Calculations on the (10-1) surface of Sr2NbN3 (C2/c) (ending in SrNb over N, from the bulk band edges) with r2SCAN yield an electron affinity of 0.19 eV. With r2SCAN, we obtain for the (010) surface of Li2CdSiO4 (Pmn21) (ending in Li2O2 over O) a displacement of surface oxygen atoms away from the middle of the slab of -0.07 angstrom and a displacement of surface lithium atoms away from the middle of the slab of -0.16 angstrom.